We ran rev-vdW-DF2 on Ru(acac)3 adsorbed on W(110), with half a layer of O in threefold hollows (2×1) (coverage 0.59 per nm², intact) (remark: partly dissociated, with a bond stretched by over 18%) and found that its shortest O_ads–W_surf bond distance is 2.14 Å.